Computed values

Al4Fe9La6As (#140); r2SCAN; energy of formation: -0.32 eV per atom
selenium monosulfide (#19); r2SCAN+rVV10; energy of formation: 0.06 eV per atom
LiTaFeGe (F-43m); r2SCAN; energy of formation: -0.18 eV per atom
Mo3RhB3 (Cmcm); r2SCAN; energy of formation: -0.45 eV per atom
Cs3AuTe (P21/m); r2SCAN+rVV10; energy of formation: -0.86 eV per atom
C36H26Br2N2O8 (#2); r2SCAN+rVV10; energy of formation: -0.21 eV per atom
KCuInCl6 (C2); r2SCAN+U+rVV10; energy of formation: -1.36 eV per atom
InNi2Ca2 (#65); r2SCAN; energy of formation: -0.24 eV per atom